DFT results

[r²SCAN] NaSbCl2F4 [P42/m]: magnitude of the Sb quadrupole coupling constant = 92.6 MHz, highest zero-field quadrupole resonance frequency of the Sb nuclei = 27.7 MHz, principal component of the electric field gradient at the chlorine site = 24.5 ×10²¹ V/m², η_Q(Cl) = 0.00, magnitude of the Cl quadrupole coupling constant = 48.3 MHz, highest zero-field quadrupole resonance frequency of the Cl nuclei = 24.2 MHz
[r²SCAN] Ti3NbIn2 [P-3m1]: magnitude of the In quadrupole coupling constant = 46.5 MHz, highest zero-field quadrupole resonance frequency of the In nuclei = 7.75 MHz
[r²SCAN] SrCuAu4In2 [R-3m]: magnitude of the Cu quadrupole coupling constant = 6.47 MHz, highest zero-field quadrupole resonance frequency of the Cu nuclei = 3.23 MHz, principal component of the electric field gradient at the indium site = 4.71 ×10²¹ V/m², η_Q(In) = 0.00, magnitude of the In quadrupole coupling constant = 88.0 MHz, highest zero-field quadrupole resonance frequency of the In nuclei = 14.7 MHz
[r²SCAN] BaRuInGa2 [P4/mmm]: magnitude of the Ru quadrupole coupling constant = 4.54 MHz, highest zero-field quadrupole resonance frequency of the Ru nuclei = 1.36 MHz, principal component of the electric field gradient at the indium site = -32.4 ×10²¹ V/m², η_Q(In) = 0.00, magnitude of the In quadrupole coupling constant = 606 MHz, highest zero-field quadrupole resonance frequency of the In nuclei = 101 MHz